r2SCAN meta-GGA run on ReMo3Hf2 [P63/mmc] finished: cell volume per atom = 17.7 Å³/atom
r2SCAN meta-GGA run on YbBrF [P4/nmm] finished: formation energy per atom = -3.15 eV per atom
r²SCAN+rVV10 run on B1 thorium monoarsenide finished: formation energy per atom = -1.60 eV per atom
r2SCAN meta-GGA run on Eu3SrO4 [Pm-3m] finished: cell volume per atom = 16.4 Å³/atom
r2SCAN meta-GGA run on CuN2I [Pmn21] finished: formation energy per atom = -0.10 eV per atom
r2SCAN meta-GGA run on CrVScH7 [Cmcm] finished: formation energy per atom = -0.27 eV per atom
r²SCAN+rVV10 run on Zn4NaAs3 [Amm2] finished: mass density = 5.16 g/cc, atomisation energy per atom = 2.43 eV per atom
r2SCAN meta-GGA run on Ba2TaO6B [P21/m] finished: cell volume per atom = 15.7 Å³/atom